Calculated properties

HfSe2S (P21/m, monoclinic), gap: HSE06, wavelength: 589, thickness: 500 by r²SCAN+rVV10 with independent particles and HSE06's gap, where absorption reaches 1 per μm (remark: by direct transitions alone, 0.51 eV above the indirect gap) => photon energy at which absorption reaches 1 per μm 1.58 eV
CaYMn2O6 (Pmc21) by r²SCAN+U => largest atomic moment 3.10 μB, magnetisation 0.75 T, size of the spin polarisation at Fermi level 100 %, lead of parallel spins over the best other order 24 meV per magnetic atom
HfTi2Cr3Ge3 (Amm2, orthorhombic) by r2SCAN => volume 15.6 Å³ per atom
Mg(HF)2(BF4)2 (P21/c, monoclinic), orbitals: B F H Mg by r²SCAN+rVV10 => share of Mg s at the bottom of a free layer's empty states 32 %